Calculated properties

## Ru diffusion along the fcc Cu Σ3[11̄0](112) STGB
DFT-r2SCAN results
remark: this method missed its lab check
solute segregation energy from the preferred site in bulk copper (negative for binding): -0.08 eV

## Sn diffusion along the coincidence interface of Cu(111) with bcc Ta(110), matched at 14:10 surface cells, rotated by 10.2°, Ta strained by 3.1% and -2.7%
RPBE results
remark: the same calculation in r2SCAN missed its lab check; an idealized interface
solute segregation energy from the preferred site in bulk copper (negative for binding): -0.45 eV